* Ti3In2 (space group R-3m), (10-11) surface, 3.9 Å film: r2SCAN calculated VBM–CBM gap 0.0 eV
* Au<sub>4</sub>Cu<sub>3</sub>InSn<sub>4</sub>(100) (space group C2/m, monoclinic), 13.2 Å slab: PBEsol calculated VBM–CBM gap 0.0 eV
* Au<sub>4</sub>Pd<sub>3</sub> (space group Immm, orthorhombic): HSE06 calculated VBM–CBM gap 0.0 eV
* Ta4VMn5 (space group P4/mmm), (101) surface, 11.7 Å film: HSE06 calculated VBM–CBM gap 0.0 eV